tetragonal BaO2 (I4/mmm), (110) surface, 10.7 Å film / GGA-PBEsol / electron affinity 0.90 eV
CuO (copper monoxide) (P4$_{2}$/mmc), (101) face, 5.1 Å film / GGA-PBE / mean distance to the nearest neighbour 1.863 Å / distance between the film's outermost nuclei 3.580 Å / shortest distance between two atoms 1.836 Å
InAlGa2As3Sb (Cm) / DFT-LDA / calculated band gap 0.00 eV
ordered Ta$_{0.5}$Nb$_{0.5}$C (P-6m2), O$_{C}$ (next to 3 Nb and 2 Ta), 12.5% O / optB88-vdW / density of states within about 0.4 eV of the Fermi level 0.470 states/eV per atom
CuPt-ordered InGaP2 (R3m), (11-20) surface, 4.0 Å film / HSE06@PBE / electron affinity 3.40 eV
Ta3NbO10 (Cm), S substituting for O (site 7 of 8), 1 in 20 / GGA-PBE / calculated widest gap near the Fermi level 2.151 eV / calculated gap between filled and empty levels 2.151 eV
Zn2TiO4 (P4322), neutral Ti vacancy, 28-atom cell, from the pure elements / PET-OMat-S (machine-learned potential) / defect formation energy 13.11 eV
alpha-titanium (11-20) surface (P6$_{3}$/mmc), 8.7 Å film / GGA-PBEsol (remark: doubtful) / density of states within about 0.2 eV of the Fermi level 1.060 states/eV per atom
Ni (nickel) (Fm-3m), (001) face, 19.3 Å film / GGA-PBE / work function 4.91 eV [experiment: work function = 5.22 eV ((001) face)]
ordered Mg$_{0.5}$Zn$_{0.5}$O (P3m1) / DFT-LDA (remark: doubtful: it includes the strain energy of another functional's geometry) / energy of formation -2.19 eV per atom
ordered Ga$_{0.5}$Al$_{0.5}$Sb (P-4m2) / PBE0 / calculated widest gap near the Fermi level 2.065 eV / calculated gap between filled and empty levels 2.065 eV
Ta2N (P-3m1), (10-10) surface, 5.4 Å film / GGA-PBE / calculated band gap 0.00 eV [experiment: bulk Ta2N (hexagonal, P63/mmc): band gap = 0 eV (metallic, no gap)]